First-principles data

SiO₂ layer on the (001) surface of silicon, Si atom (bonded to 1 H at 1.48 Å and 3 Si at 2.31 to 2.35 Å; bonded to the added H; 2.0 Å into the Si from the interface) at N on Si's site with added H (charge 0; 3.5 Å into the Si from the interface) in a stack by hybrid DFT (HSE06) (remark: one small model of the interface) → IAO partial charge on Si in the ground state -0.01 e
SiO2 on 3C-SiC(001), Si atom (bonded to 4 O at 1.59 to 1.62 Å; 4.0 Å into the amorphous SiO2 from the interface) in a stack by hybrid DFT (HSE06) (remark: one small model of the interface) → IAO partial charge on Si in the ground state 1.85 e